Calculated properties

PW6B95-D3(BJ) on a saddle from the learned potential OrbMol-v2 predicts that the gas-phase reaction Si(CH3)2(N(CH3)2)2 + Si(OH)3(Si(OH)3) → Si(CH3)2(N(CH3)2)(Si(OH)3) + Si(OH)3(N(CH3)2) (second reactant: a molecular model of an oxygen vacancy, which is an Si-Si bond; surface modeled: silica) (remark: not checked against measurements; DFT didn't confirm this saddle) has an E_el(TS) − ΣE_el(isolated reactants) for the singlet path of 108.9 kJ/mol.

r2SCAN with a full core hole predicts that an O atom (neighbours Zn at 2.06 Å (which has 5 O), In at 2.10 Å (5 O), In at 2.17 Å (6 O), In at 2.19 Å (6 O)) in a-InGaZnO (In:Ga:Zn = 10:1:1) (undefected host, quenched structure no. 5, broadening width 1 eV, energies corrected to reproduce the experimental peak in ZnO) (remark: such values missed their lab check; a learned potential made the glass) has an O K-edge absorption onset at a cross section of 0.25 Mb of 531.67 eV, an E_centroid (O K-edge XAS, 528–548 eV) of 538.52 eV, an energy position of peak 1 of 3 in the O K-edge X-ray absorption near-edge structure of 533.7 eV, a position of the 2nd of 3 oxygen K-edge absorption peaks of 538.2 eV and an E_peak (O K-edge absorption, peak 3 of 3) of 541.5 eV.

CCSD(T)//ωB97X-D3(BJ) gives the gas-phase dissociative electron attachment e⁻ + TeMe(OSiMe3) → TeMe⁻ + OSiMe3 (remark: not checked against measurements) a thermodynamic threshold energy at 0 K of 1.20 eV.

ωB97M-V//r2SCAN+rVV10 predicts that the reaction TiCl4 → TiCl3* + Cl* (dissociative adsorption) on MgO(100) clean surface (1.41 nm² surface cell) (remark: r2SCAN+rVV10 missed its lab check on barriers; the saddle covers only part of the step) has an activation barrier relative to the adsorbed state of 1.05 eV and an apparent barrier referenced to separated reactants of -1.36 eV.

harmonic transition-state theory on optB88-vdW//rev-vdW-DF2 gives the reaction HfNI* + H* → HfN* + HI* on Hf/N-terminated HfN(100) (remark: the same calculation in rev-vdW-DF2 missed its lab check on barriers; freeing the products takes more than this barrier; the path's real top is probably higher; only an estimate, as no saddle converged; a reactant or product has no intact minimum) a log10 of the forward rate constant in s⁻¹ at 200 °C, per site at unit coverages of -16.5, a log10 of the forward rate constant in s⁻¹ at 300 °C, per site at unit coverages of -11.5 and a log10 of the forward rate constant in s⁻¹ at 400 °C, per site at unit coverages of -8.0.

RPBE predicts that a cluster of 4 Bi atoms on the bare ZrN(100) surface (no reaction with the surface) (remark: the same calculation in r2SCAN+rVV10 missed its lab check; the program warned about an electronic state) has an E(heaped or upright) − E(flat-lying) of 0.57 eV.

RPBE on rescaled r2SCAN geometries predicts that a single Cl atom inserted into amorphous Ru37Ta37N26 (in one cell, at the highest saddle of the easiest endless path, with nearby atoms Ru 2.25, Ru 2.26, Ru 2.33, Ru 2.37, Ru 2.44, Ta 2.47 Å away, without zero-point energy) (remark: not checked against measurements; an unconverged hop may be higher; for H in metallic glasses such barriers are mostly above the measured ones; a learned potential made the glass) has a permeation activation energy (per atom, referenced to gas-phase Cl2) of 3.78 eV.

r2SCAN+rVV10 on rev-vdW-DF2 geometries predicts that an ordered monolayer of the phosphonic acid C11H25O3P (R-PO(OH)2 → RPO3H* + ½ H2, R = undecyl) on bare Ag(111) surface (coverage 3.47 molecules nm⁻², 1 per surface cell) (remark: not checked against measurements) has a SAM formation energy per molecule vs the unfunctionalized surface and gas-phase precursor (negative if exothermic) of -2.17 eV and a work function of the unfunctionalized surface of 4.56 eV.